DFT results

Compound, Symmetry, System, Theory, Remark, Highest zone-center phonon [cm⁻¹]
Ta2NiAl3, P63/mmc, -, PET-OMat-S (machine-learned potential), without LO-TO splitting, 532
ordered AlP0.2As0.8, Imm2, -, PET-MAD-S 1.6 (machine-learned potential), without LO-TO splitting, 423
CaPb2SnTe4, P2/m, -1.2% uniaxial strain along [001], DFT (PBEsol), without LO-TO splitting, 170
CoCu2Sr2O2S2, I4/mmm, -, DFT (PBEsol), without LO-TO splitting, 587
InGeTe, R-3m, -, r²SCAN+rVV10, without LO-TO splitting, 256
CuNi7, Fm-3m, on the lattice of Ni7Ag, HSE06 hybrid DFT, without LO-TO splitting, 249
PbCd2MgSSe3, Pm, on the lattice of MgCd2HgSSe3, PET-OMAD-S (machine-learned potential), without LO-TO splitting, 358
Zn6S5Te, Cm, "+2% uniaxial strain along [010], other dimensions held", r2SCAN meta-GGA, without LO-TO splitting, 331